compound & theory & E − E$_{start}$ [eV] \\
\hline
Si: the Si(001) surface with 2 B, 1 P and 2 H added, and 2 Si removed, structure 35294e & PBEsol & -1.87 \\